Computed values

Formula; Space group; Case; Theory; Remark; Result; observed
Sc3Pt2Al intermetallic; Immm; (100) surface plane, 5.3 Å film; r²SCAN+SOC; -; mean density of states in a window of roughly ±0.2 eV centred on EF 0.616 states/eV per atom; -
ScZrCu4Ga2; P-6m2; (11-20) surface, 6.2 Å film; DFT (PBEsol); -; E_vac − EF 4.50 eV; -
Ni4Au3; I4/mmm; -; BEEF-vdW; -; "mean density of states in a window of roughly ±0.2 eV centred on EF 1.134 states/eV per atom; spin polarization near the Fermi level -67.59 %; maximum atom-resolved spin moment 0.519 μ_B"; -
CuTi2Bi3 intermetallic; P-4m2; neutral copper-on-bismuth antisite defect (Cu_Bi) (8-fold site), 24-atom cell; DFT (PBEsol); -; mean density of states in a window of roughly ±0.4 eV centred on EF 0.847 states/eV per atom; -
LaN2OTa; P21/m; -; r²SCAN+D3(BJ)-ATM; -; theoretical band gap Eg 2.71 eV; LaN2OTa (phase not stated): optical gap 2.0 eV (powder, diffuse reflectance onset)
Hf8Sn; I4/mmm; -; r2SCAN meta-GGA; -; mean density of states in a window of roughly ±0.2 eV centred on EF 0.922 states/eV per atom; -
ordered In0.5Ga0.5P (010); Cm; 8.0 Å film; PBEsol+D3(BJ); -; E_vac − E_CBM 3.96 eV; -
hafnium titanium vanadium nitride Hf4TiV2N7; R3m; -; DFT (PBEsol); "not the ground state; doubtful"; formation energy from the elements -1.64 eV/atom; -